First-principles data

monoclinic Ca6S5Se [C2/m], -1% uniaxial strain parallel to [100] | r2SCAN (remark: without LO-TO splitting) | highest-frequency Γ mode without LO–TO splitting 278 cm-1
Si [Ia-3], -2% biaxial strain in the (001) plane | SCC-DFTB (tight binding) | total energy per atom referenced to zero strain 10.57 meV/atom | mean in-plane stress σ_∥ (positive = tensile) -4.692 GPa
trigonal PbTiTeO6 [P312] | SevenNet-0 (machine-learned potential) | lowest zone-center optical phonon frequency (negative if imaginary) 58.08 cm-1
triclinic K2InBiI5Br [P1] | PET-OMat-S (machine-learned potential) | K_0 11 GPa
trigonal Hg4SSe3 [P3m1] | r2SCAN (remark: doubtful: two programs disagree under PBEsol) | mean nearest-neighbor separation 2.635 angstrom | lattice constant c 14.16 angstrom
trigonal K4Se3S [P3m1] | DD-RSH-CAM | calculated electronic band gap 3.32 eV
B19 TiPt [Pmma], +3.38% shear strain between [100] and [010] | BEEF-vdW (remark: without LO-TO splitting) | highest-frequency Γ mode without LO–TO splitting 244 cm-1
hexagonal Al2O3 [P6_3/mmc] | LDA | lowest zone-center optical phonon frequency (negative if imaginary) 157.1 cm-1
monoclinic CsAgPdO2 [C2/m], with the lattice vectors of CsKPdO2 | HSE06 | calculated smallest valence-to-conduction band gap at the same k-point 0.761 eV
AlB2P3 [P3m1], at 7.5 GPa | PET-MAD-S 1.6 (machine-learned potential) | V/N 13.5 Å³/atom
PbP [C2/m] | r2SCAN+rVV10 (remark: without LO-TO splitting) | highest-frequency Γ mode without LO–TO splitting 466 cm-1
orthorhombic Mo2Nb2CN3 [Pmm2] | PET-OMat-S (machine-learned potential) | enthalpy of formation -0.75 eV/atom
tetragonal Ru2PtNi [P4mm] | r2SCAN | density of states N(E) averaged over approximately E_F ± 0.2 eV 1.176 states/eV per atom | mean magnitude of the group velocity on the Fermi surface 3.943 10⁵ m/s | direction-averaged Drude plasma frequency 6.959 eV | ab-plane unscreened plasma frequency 7.452 eV | Drude ħω_p (c-axis component) 5.850 eV | bulk resistivity × MFP, directional mean 5.086 10⁻¹⁶ Ω m²
InAsS4 [I-4] | LDA (remark: doubtful) | hole effective mass (harmonic mean over directions) 0.450 m0
tetragonal Pd2NiGa [P4/mmm] | HSE06 | elastic stiffness c13 132.4 GPa | elastic stiffness c33 218.6 GPa | elastic stiffness c44 84.30 GPa | maximum local spin moment 1.097 μB | ν (Hill average) 0.317 | v_L (polycrystal) 4.997 km/s
trigonal SrMn2Cl6 [P-31m] | LDA+U | magnetization M 1.11 μB/atom
Ge2SeTe [R3m], -1.5% uniaxial strain along [1-100] | rVV10 | total energy per atom referenced to zero strain 0.961 meV/atom | tension-positive uniaxial stress -0.724 GPa
monoclinic Ba2Nb2O7 [C2/m], at 16 GPa | SevenNet-l3i5 (machine-learned potential) | lowest zone-center optical phonon frequency (negative if imaginary) 55.66 cm-1
cubic CrCo3 [Pm-3m] | LDA | lowest zone-center optical phonon frequency (negative if imaginary) 186.2 cm-1
trigonal MgZn2S3 [P3m1], at 1 GPa | r2SCAN-L | calculated smallest valence-to-conduction band gap at the same k-point 2.699 eV
tetragonal TiCu2Pt [P4mm] | r2SCAN | density of states N(E) averaged over approximately E_F ± 0.2 eV 0.745 states/eV per atom | mean magnitude of the group velocity on the Fermi surface 3.263 10⁵ m/s | direction-averaged Drude plasma frequency 4.513 eV | ab-plane unscreened plasma frequency 4.538 eV | Drude ħω_p (c-axis component) 4.464 eV | bulk resistivity × MFP, directional mean 9.690 10⁻¹⁶ Ω m²
MgPb3SnS5 [R3m], -3.6% uniaxial strain along [0001], other dimensions held | PBEsol | lowest zone-center optical phonon frequency (negative if imaginary) 39.91 cm-1
eta-AuSn4 [Ccce] | HISS+SOC | density of states N(E) averaged over approximately E_F ± 0.2 eV 0.366 states/eV per atom
tetragonal LaTiZnGe2 [I-4m2] | PET-OMat-S (machine-learned potential) | K_0 80 GPa